monoclinic HfO2 (P21/c), C on O's site next to Si on Hf's site, charge +1, spin 1/2, on the O site with 4 Hf at a mean 2.20 Å, about C1 symmetry, nucleus: O with 3 Hf at 2.01 to 2.13 Å, 3.13 Å from the atom with the most spin
functional: hybrid DFT (HSE06)
remark: this charge is never the stable one
principal component of A(¹⁷O) with the smallest absolute value: -1.59 MHz
oxygen-17 hyperfine interaction tensor eigenvalue with the middle absolute value: -1.68 MHz
principal component of A(¹⁷O) with the largest absolute value: -7.37 MHz
core-polarization contribution to the ¹⁷O isotropic hyperfine coupling constant: 1.35 MHz

quartz (SiO2) (P3221, No. 154), Ga-H pair (Ga_{Si}–H_{i}), charge -1, spin 1/2, about C1 symmetry, nucleus: O with 2 Si at 1.60 Å, 2.89 Å from the atom with the most spin
functional: hybrid DFT (HSE06)
remark: this charge is never the stable one
principal component of A(¹⁷O) with the smallest absolute value: -69.1 MHz
oxygen-17 hyperfine interaction tensor eigenvalue with the middle absolute value: -69.4 MHz
principal component of A(¹⁷O) with the largest absolute value: -92.2 MHz
core-polarization contribution to the ¹⁷O isotropic hyperfine coupling constant: 4.81 MHz

θ-Al2O3 (C2/m), vacancy of O, charge +1, spin 1/2, on the O site with 3 Al at a mean 1.83 Å, about Cs symmetry, nucleus: O with 3 Al at 1.75 to 1.89 Å, 3.18 Å from the atom with the most spin, mean of 2 alike
functional: hybrid DFT (HSE06)
remark: this charge is never the stable one
principal component of A(¹⁷O) with the smallest absolute value: -8.25 MHz
oxygen-17 hyperfine interaction tensor eigenvalue with the middle absolute value: -8.35 MHz
principal component of A(¹⁷O) with the largest absolute value: -15.1 MHz
core-polarization contribution to the ¹⁷O isotropic hyperfine coupling constant: 1.56 MHz

HfZrO4 (Pc, No. 7), La incorporated on the Hf sublattice (La_{Hf}), polar orthorhombic phase, Hf and Zr in alternate (001) planes, charge +1, spin 1, about C1 symmetry, nucleus: O with 1 Hf at 2.01 Å, 1 Zr at 2.15 Å, 1 O at 2.31 Å and 1 La at 2.49 Å, 2.31 Å from the atom with the most spin
functional: hybrid DFT (HSE06)
remark: a lower, rearranged state exists; the defect's images may have set the spin's place
principal component of A(¹⁷O) with the smallest absolute value: 5.50 MHz
oxygen-17 hyperfine interaction tensor eigenvalue with the middle absolute value: 6.06 MHz
principal component of A(¹⁷O) with the largest absolute value: -77.5 MHz
core-polarization contribution to the ¹⁷O isotropic hyperfine coupling constant: 23.9 MHz

InGaZnO4 (P2/m, No. 10), H-O pair (H_{i}–O_{i}), Ga and Zn ordered in rows, charge 0, spin 1/2, about C1 symmetry, nucleus: O with 1 Ga at 1.84 Å and 2 Zn at 1.95 to 2.02 Å, 2.33 Å from the atom with the most spin
functional: hybrid DFT (HSE06)
remark: this charge is never the stable one
principal component of A(¹⁷O) with the smallest absolute value: -25.7 MHz
oxygen-17 hyperfine interaction tensor eigenvalue with the middle absolute value: -26.0 MHz
principal component of A(¹⁷O) with the largest absolute value: -122 MHz
core-polarization contribution to the ¹⁷O isotropic hyperfine coupling constant: 27.1 MHz

monoclinic ZrO2 (P21/c, No. 14), Fe incorporated on the Zr sublattice (Fe_{Zr}), charge -1, spin 5/2, about C1 symmetry, nucleus: O with 3 Zr at 2.12 to 2.20 Å and 1 Fe at 2.34 Å, 2.34 Å from the atom with the most spin
functional: hybrid DFT (HSE06)
principal component of A(¹⁷O) with the smallest absolute value: -4.35 MHz
oxygen-17 hyperfine interaction tensor eigenvalue with the middle absolute value: -4.45 MHz
principal component of A(¹⁷O) with the largest absolute value: -9.65 MHz
core-polarization contribution to the ¹⁷O isotropic hyperfine coupling constant: 1.04 MHz